First-principles data

We ran r2SCAN meta-GGA on the (110) surface of Zr2FePd (P4/mmm) (9.0 Å film) and found that its total magnetic moment per atom is 0.15 Bohr magnetons per atom.
When the (110) surface of TaNiAl2 (P4/mmm) (4.0 Å film) is calculated with vdW-DF-C09, the work function is 4.18 eV.
We ran r2SCAN+D3(BJ) on a neutral Se-on-Pt antisite (site 3 of 5) in ordered PtSe1.8Te0.2 (P3m1) (supercell size: 60 atoms) and found that its average outward relaxation of the first-neighbor shell around the defect is 0.146 Å and its largest displacement of a host atom is 0.148 Å.
We ran HSE06 hybrid DFT on a neutral Na monovacancy (site 2 of 2) in Na2PbMnBr6 (R3) (30-atom simulation cell, with respect to the elemental phases) (remark: doubtful: it includes the strain energy of another functional's geometry) and found that its formation enthalpy is 4.25 eV.